HfTi₂ [No. 189] by r²SCAN+rVV10 (remark: doubtful: it includes the strain energy of another functional's geometry) → ΔHf 0.03 eV/atom
CsGaTe₂ [No. 15] by DFT-r2SCAN → ΔHf -0.89 eV/atom
W₂Rh [No. 227] by DFT-r2SCAN → ΔHf 0.41 eV/atom
WNi₃Ga₂ [No. 123] by TPSS (remark: doubtful: it includes the strain energy of another functional's geometry) → ΔHf -0.27 eV/atom
Zr₂PdBi₃ [No. 115] by MS-PBEl → ΔHf -0.39 eV/atom
Zn₆MgS₆Se [No. 160] by DFT-HSE06 → ΔHf -1.03 eV/atom
NbCu₃ [No. 139] by DFT-PBEsol → ΔHf 0.08 eV/atom
Hf₂MoPd [No. 225] by DFT-r2SCAN → ΔHf -0.41 eV/atom
CaHg2 [Imma] by SG4 → ΔHf -0.52 eV/atom; vs lab value: CaHg2 (phase not stated): formation enthalpy -169 kJ/mol, or -0.584 eV/atom (298 K, Knudsen effusion mass spectrometry)
BaCaMg₂Au₄Sn₂ [No. 21] by DFT-r2SCAN → ΔHf -0.63 eV/atom
Co₃Pt₃Ni₂ [No. 69] by PET-OMat-S (machine-learned potential) → ΔHf -0.07 eV/atom
Lu₂Hf₂O₇ [No. 12] by MACE-MPA-0 (machine-learned potential) → ΔHf -3.72 eV/atom
BaSrCa2S4 [Cmmm] by DFT-PBEsol → ΔHf -2.13 eV/atom
Ba₅Sb₄O₁₅ [No. 164] by r²SCAN+D3(BJ) → ΔHf -2.34 eV/atom
Mg₃ZnSi₂O₈ [No. 166] by PBEsol+D3 (remark: doubtful: it includes the strain energy of another functional's geometry) → ΔHf -2.68 eV/atom
La3ScS [Pm-3m] by PET-OMat-S (machine-learned potential) → ΔHf -0.64 eV/atom